compound	symmetry	theory	remark	energy relative to the Fmmm order [meV/atom]
ordered Sc0.75In0.25N	C2/c, #15	DFT-r2SCAN	doubtful: it includes the strain energy of another functional's geometry	-6.219